SrO3 (space group Aea2), (010) surface, 12.9 Å film; DFT (r2SCAN); theoretical band gap 2.94 eV